Computed values

amorphous In-Zn oxide (In:Zn = 1:5), Zn atom (bonded to 4 O; 3.91 Å from the defect) at interstitial H (charge +1; as a hydroxyl; nearest metals Zn at 2.3 Å, Zn at 2.4 Å, Zn at 2.5 Å, Zn at 2.6 Å and Zn at 3.1 Å) by LAK on r2SCAN geometries (remark: such values missed their lab check; a learned potential made the glass) -> ⁶⁷Zn NMR quadrupolar coupling parameter C_Q -19.3 MHz
hydroxylated α-Al2O3(1-102), with 4.1 terminal OH and 4.1 bridging OH per nm², O atom (bonded to H and C, and to Al of the surface; accepting an H bond from O, donating an H bond to O) of intact adsorbed EtOH, coverage 0.82 per nm² by r2SCAN ΔSCF on r2SCAN+rVV10 geometries (remark: not checked against measurements) -> core-level O 1s binding-energy shift relative to O bonded to H and C in gaseous EtOH -0.49 eV, initial-state part of the O 1s shift (relative to O bonded to H and C in gaseous EtOH) 1.24 eV, final-state (screening) part of the O 1s shift (relative to O bonded to H and C in gaseous EtOH) -1.73 eV
amorphous In-Ga oxide (In:Ga = 1:5), O atom (bonded to 4 Ga at 1.91 to 2.07 Å), defect-free, quenched sample 7 by HSE06 on r2SCAN geometries (remark: such values missed their lab check; a learned potential made the glass) -> NQCC C_Q for ¹⁷O 3.01 MHz
GaAl7N8 [Cm, No. 8], boron incorporated on the gallium sublattice, alloy with an ordered atomic arrangement by r2SCAN with HSE06 band edges + a polaron self-interaction correction (remark: the host's gap may be too narrow) -> (+/0) defect level above the top of the valence band 0.79 eV, (+/0) defect level below the bottom of the conduction band 4.44 eV
alpha-cristobalite SiO2 (101) surface carrying 4.9 × 10¹⁴ single silanols/cm², band of the Si-O stretch of OH bonded to La and Si (mixed with the Si-O stretch of OH bonded to Si; one mode per cell) at the reacting site before the step La-O-H* + HfCl4 → La-O-HfCl3* + HCl (earlier: LaCp3 binds at O-H and loses Cp as CpH, then H2O replaces the grafted group's Cp with OH, releasing CpH (twice)), cell area 1.6 nm² by r2SCAN+rVV10 (remark: such values missed their lab check in r2SCAN+rVV10; other bonds also changed, which the equation doesn't show) -> harmonic frequency ω 890 cm^-1
the reaction Ta(CH3OH)N* → TaN* + CH3OH* on N-terminated ε-TaN(10-11) by rev-vdW-DF2 -> breaking Ta-O bond distance at the TS 3.25 Å, abs(ν_imag) at the TS, rigid slab 114 cm^-1, net Bader charge of the adsorbate at the transition state -0.51 e, ΔZPE‡ (forward) -0.04 eV
AlEt3 adsorbed on bare GaN(10-10), coverage 1.01 per nm², reacted: split into AlC2H5 (on Ga and N) and 2 × C2H5 (on Ga), 2 Al-C bonds opened by ωB97M-V//r2SCAN+rVV10 (remark: not checked against measurements; counts from the monomer, though the vapour can be largely dimers; other products may be lower) -> reactive chemisorption energy, gas-phase reference (negative = exothermic) -4.00 eV
ferroelectric orthorhombic HfO2, lanthanum incorporated on the hafnium sublattice neighboring carbon incorporated on the oxygen sublattice, charge -1, at a 4-fold site of O, C1 symmetry, local vibrational mode: the only one, an asymmetric Hf-C-Hf stretch by r2SCAN -> fraction of the mode's kinetic energy localized on the defect's C atom 0.87
amorphous In-Ga-Zn-O (In:Ga:Zn = 3:2:1), O atom (bonded to 2 Ga and 1 Zn; 3.20 Å from the defect) at interstitial H (charge -1; as a hydroxyl; nearest metals Ga at 2.3 Å, Ga at 2.6 Å, Zn at 2.6 Å, Ga at 2.7 Å and In at 2.9 Å) by HSE06 on r2SCAN geometries (remark: such values missed their lab check; a learned potential made the glass; it may ionize in a larger cell; metals trap two of the electrons, and in HSE06 such forms are almost never as stable as charge +1) -> NQCC C_Q for ¹⁷O 5.15 MHz
Zr–O bond cleavage in Zr(OH)3-OZr(OH)3 (a cluster model of ZrO2) by H3PO4 in aqueous solution, extra explicit waters: 3, etchant: 1 M, path: new group binds to the metal first by ωB97M-V/C-PCM//B3LYP-D4 (remark: this method missed its lab check; includes the metal's uptake of water; the metal may hold too few waters; forms with a further bridge, which can be much lower, were left out) -> free energy of the product complex with respect to the isolated reactants at 25 °C -148.3 kJ/mol
TiC [Fm-3m, No. 225], O at a vacancy trap on the Ti sublattice, O at Ti vacancy, 5 Ti and 2 C neighbours, host C displaced off lattice sites, vacancy formation included, O2 gas and elemental Ti references by r2SCAN (remark: not checked against measurements) -> E_sol (no ZPE) 1.37 eV, ZPE-corrected solution energy 1.40 eV
Bi_3 cluster supported on a MoTe2 monolayer, not reacted with the substrate by r2SCAN+rVV10 (remark: this method missed its lab check) -> energy of the heaped or upright form relative to the flat-lying form 1.09 eV
monoclinic Ga2O3, phosphorus incorporated on the oxygen sublattice, at the 4i position with 3 Ga nearest neighbours, average bond length 1.87 Å, under the growth conditions giving the lowest formation energy, Δμ(P) = -0.64 eV, Δμ(O) = -3.21 eV vs. the elemental references by r2SCAN with HSE06 band edges (remark: not checked against measurements) -> defect formation energy at the valence band maximum (q = +1) 0.35 eV
Ni2Al3 [P-3m1, No. 164], gallium incorporated on the nickel sublattice, Δμ_i ≤ 0 and vacancy E_f ≥ 0 as the only bounds on the rich limits, no limits from other compounds by PBEsol on r2SCAN geometries (remark: not checked against measurements) -> solution energy of Ga under Ni-rich conditions, relative to bulk Ga 1.55 eV, solution energy of Ga under Al-rich conditions, relative to bulk Ga -0.01 eV
cubic diamond (C), tungsten at a substitutional site, charge state 0, S = 1, approximately T_d symmetry by r2SCAN on HSE06 geometries -> sum of C atomic spin populations 0.69 electrons, sum of W atomic spin populations 1.31 electrons
the reaction Co(tmeda)Cl2* → Co(CH3N(CH2)CH2CH2N(CH3)CH3)Cl2* + H* on Si-terminated CoSi2(111) precovered with 6.1 I per nm², 1.49 nm² cell, tmeda: tetramethylethylenediamine by harmonic transition-state theory on optB88-vdW//rev-vdW-DF2 (remark: the same calculation in rev-vdW-DF2 missed its lab check on clean surfaces' barriers; the layer rearranges into a higher form than its reference, and a lower one may exist; the search may have missed a lower arrangement of the layer; the barrier may be too low, as DFT didn't follow the whole path; may be too fast, as any rise to the separated fragments isn't counted) -> log10 of the reactive sticking coefficient at 300 °C, neglecting site blocking by the layer -12.5